| Formula | Space group | Case | Method | Remark | Result |
|---|---|---|---|---|---|
| titanium-doped wurtzite GaN (12.5% of the cation sites) with 4.17% compensating cation vacancies | - | stress-free, one quasi-random Ga40Ti6N48 cell, uniform polarization reversal through the layered hexagonal structure | r2SCAN+rVV10 | this method missed its lab check; real films switch at far lower fields | intrinsic coercive field from the path's steepest slope (forward) 30.2 MV/cm; intrinsic coercive field from the path's steepest slope (backward) 27.6 MV/cm |
| isolated Ar⁰–Xe⁰ atom pair | - | lowest electronic state found, spin-unrestricted | scalar-relativistic LDA | unlike r2SCAN's | net number of unpaired spins (1.3 Å apart) 0.00 |
| dissociation of cyclo[CH(SiI₂)CHCHCHCH]* into cyclo[CH(SiI)CHCHCHCH]* and I* on the Si-terminated PtSi(011) surface (axes b < a < c) | - | - | harmonic transition-state theory on rev-vdW-DF2 | this method missed its lab check on barriers | log10 of the forward rate constant in s⁻¹ (200 °C) 8.5; log10 of the forward rate constant in s⁻¹ (300 °C) 9.2; log10 of the forward rate constant in s⁻¹ (400 °C) 9.8; log10 of the backward rate constant in s⁻¹ (300 °C, per site at unit coverages) 6.3 |
| aluminium phosphide | F-43m | hexagonal stacking band of 4 layers on (111), both faces together, repeated every 51 Å | HSE06 on r2SCAN geometries | not checked against measurements | theoretical band gap without the fault 2.281 eV |
| gas-phase dissociation pyrazine → C4H3N2 (SMILES [c]1cnccn1) + H | - | - | r2SCAN-D4//ωB97X-D3(BJ) | not checked against measurements | bond dissociation energy at 0 K 4.34 eV |
| OH-terminated α-cristobalite SiO₂(101) with 4.9 single Si-OH groups per nm² | - | band of the Hf-Cl stretch of Cl bonded to Hf (the higher in wavenumber of 2 such; one mode per cell) at the reacting site after the step O-HfCl3* + N2H4 → O-HfCl2(NHNH2)* + HCl (earlier: HfCl4 binds at O-H and loses Cl as HCl), 1.6 nm² cell | DFT (PBEsol) | such values missed their lab check in r2SCAN+rVV10; the product may have lower forms; less sure, as it couples to atoms that were held | harmonic wavenumber 363 cm-1 |
| oxidative addition reaction Ru(dmbd)(CO)₂ + H₂O → RuH(dmbd)(OH)(CO)₂ in the gas phase | - | dmbd: 2,3-dimethylbutadiene | ωB97X-D3(BJ) | - | activation entropy at 298 K and 1 bar (from separated reactants, singlet path) -156.9 J/(mol K); zero-point contribution to the activation enthalpy (from separated reactants, singlet path) -1.7 kJ/mol |
| HBr-induced splitting of WO₂(OH)-OWO₂OH (WO₃ model cluster) at its W–O bond under aqueous conditions | - | 3 further explicit waters, etchant at 1 mol/L, its parts already together, a path on which the metal first binds the new group | ωB97M-V/SMD//B3LYP-D4 | this method missed its lab check; the metal has fewer neighbors than in many solids, so may react far more easily than its film; the metal may hold too few waters; ωB97M-V's barriers on metals are below measured ones; forms with a further bridge, which can be much lower, were left out | Gibbs energy barrier at 25 °C (largest rise from the reactants or any minimum reached first) 43.3 kJ/mol; log10 of the Eyring rate per bond in s⁻¹ (25 °C, 1 mol/L of preassociated etchant) 5.2 |